DFT results

Crystal & Symmetry & Method & p-type Fermi surface complexity factor calculated with the HSE06 hybrid functional & m$_{h}$* in the lightest direction (HSE06) [m_0] & Largest principal hole effective mass (HSE06) [m_0] & Minimum vertical separation between the two highest valence bands near the VBM (HSE06) [eV] & Assured p-type complexity factor at the HSE06 level & Assured valence-band density of states effective mass at the HSE06 level [m_0] \\
\hline
chalcopyrite CuAlS2 & I-42d & hybrid DFT (HSE06) & 0.9 & 0.98 & 1.50 & 0.09 & 0.9 & 1.17 \\
chalcopyrite MgSnAs$_{2}$ & I$\bar{4}$2d & hybrid DFT (HSE06) & 0.9 & 0.41 & 0.58 & 0.01 & 0.9 & 0.46 \\
SnP$_{2}$S$_{6}$ & R3 & hybrid DFT (HSE06) & 7.2 & 0.77 & 40.2 & 0.03 & 7.2 & 4.27 \\
In$_{2}$GeS$_{4}$ & C2/m & hybrid DFT (HSE06) & 4.9 & 0.29 & 2.63 & 1.17 & 1.9 & 0.73 \\
Ga2SbSe4 & P4/nnc & hybrid DFT (HSE06) & 1.4 & 1.44 & 3.07 & 0.00 & 1.4 & 2.16 \\
GaGeSe & R$\bar{3}$m & hybrid DFT (HSE06) & 2.2 & 0.21 & 0.43 & 0.01 & 2.2 & 0.54 \\
Ti$_{8}$O$_{13}$ & R$\bar{3}$ & hybrid DFT (HSE06) & 0.9 & 0.63 & 0.98 & 0.32 & 0.9 & 0.77 \\
chalcopyrite LiGaTe$_{2}$ & I$\bar{4}$2d & hybrid DFT (HSE06) & 0.8 & 0.38 & 0.64 & 0.12 & 0.8 & 0.46 \\